{"compound": "ZrS3", "space_group": "#11", "system": "sheet, 1-layer", "method": "PET-OMat-S+D3(BJ) (machine-learned potential)", "energy of cleavage [J m⁻²]": 0.38}
{"compound": "In5GaTeSe5", "space_group": "Cm", "system": "sheet, 1 layer", "method": "PET-MAD-S 1.6+D3(BJ) (machine-learned potential)", "energy of cleavage [J m⁻²]": 0.28}
{"compound": "Sb3AsSe6", "space_group": "P21/m", "system": "sheet, 1 layer", "method": "HSE06+D3", "energy of cleavage [J m⁻²]": 0.34}
{"compound": "LaFAt2", "space_group": "#160", "system": "sheet, number of layers: 4", "method": "r²SCAN+D3(BJ)", "energy of cleavage [J m⁻²]": 0.25}
{"compound": "RuS", "space_group": "P4/nmm", "system": "sheet, 4 layers", "method": "rVV10", "energy of cleavage [J m⁻²]": 0.54}
{"compound": "ScTe3", "space_group": "Cmcm", "system": "sheet, 2 layers", "method": "rVV10", "remark": "doubtful", "energy of cleavage [J m⁻²]": 0.35}
{"compound": "ZrTeS4", "space_group": "#12", "system": "sheet, number of layers: 5", "method": "r²SCAN+D3(BJ)", "energy of cleavage [J m⁻²]": 0.33}
{"compound": "h-BN", "space_group": "#194", "system": "sheet, number of layers: 3", "method": "LDA", "energy of cleavage [J m⁻²]": 0.16}